formula; symmetry; case; functional; result
Nb5N6; P63/mcm; (10-12) surface plane, top layer N, then Nb, N and Nb; r²SCAN; surface formation energy 2.0 J m⁻²
La3P2; P-3m1; -; r²SCAN+rVV10; "magnetization 0.041 T; spin polarization P at the Fermi energy -28 %"